DFT results

Q: What does r²SCAN give for Cu3MnCa2As4 (P-4m2)?
A: The Vzz at the Ca nucleus is 0.45 ×10²¹ V/m², the electric field gradient asymmetry η at the calcium nucleus is 0.30, the modulus of the calcium nuclear quadrupole coupling e²Qq/h is 0.441 MHz, the highest pure quadrupole resonance frequency of calcium is 0.094 MHz, the Vzz at the Mn nucleus is -0.07 ×10²¹ V/m² and the electric field gradient asymmetry η at the manganese nucleus is 0.00.

Q: What does r²SCAN give for CuMgY4 (F-43m)?
A: The shortest Y–Cu bond length is 2.85 Å, the NN Mg–Mg separation is 3.09 Å and the shortest Y–Mg bond length is 3.36 Å.

Q: What does r2SCAN+rVV10 give for Tl3PbBr5 (P41)?
A: The number of electrons in occupied 4p states per Br atom is 5.4 and the mean energy of the filled bromine 4p states measured from the valence band edge is -1.70 eV.

Task: estimate the r²SCAN result for Ba2CuTeO6 (I4/mmm).
Answer: Vzz at the Ba nucleus 0.55 ×10²¹ V/m², electric field gradient asymmetry η at the barium nucleus 0.01, modulus of the barium nuclear quadrupole coupling e²Qq/h 3.13 MHz, highest pure quadrupole resonance frequency of barium 1.57 MHz, Vzz at the Cu nucleus -16.5 ×10²¹ V/m² and electric field gradient asymmetry η at the copper nucleus 0.01